Calculated properties

crystal & symmetry & theory & result \\
\hline
Zr$_4$Mg & I4/m & DFT (r2SCAN) & closest Zr–Zr contact distance 3.09 Å; nearest-neighbour bond length d(Mg–Zr) 3.12 Å \\
Zn$_2$Au$_2$AgSc & P-3m1 & DFT (r2SCAN) & average Bader volume per Sc atom 11.0 Å^3; average Bader volume per Ag atom 17.6 Å^3; average Bader volume per Au atom 23.7 Å^3; average Bader volume per Zn atom 13.3 Å^3 \\